orthorhombic (Pca2_1) ZrO₂(111) ferroelectric capacitor with Ru(0001) electrodes at zero bias, 6 cation planes thick, hcp Ru strained to fit the film, abrupt single-domain model, polarization counted from cubic fluorite, with 1/2 O removed and 1/2 N added for each outermost cation at its top interface, polarized away from the top interface, at the interface that the polarization points away from by r²SCAN+rVV10 (remark: not checked against measurements) → greatest out-of-plane protrusion of the film's O atoms past its interfacial cation layer 0.76 Å
second activated complex formed as H₃PO₄ splits the silicon–oxygen bond of Si(OSiH₃)F₂-OSiH₃ (a cluster mimicking SiO₂) in aqueous solution, 2 further explicit waters, etchant at 1 mol/L, associative path; at this point: H transfer by ωB97M-V/SMD//B3LYP-D4 → Si-O Wiberg bond order (bond to the leaving group) 0.47, intrinsic atomic orbital partial charge on the central silicon atom 1.98 e, IAO atomic charge on the departing O atom -0.91 e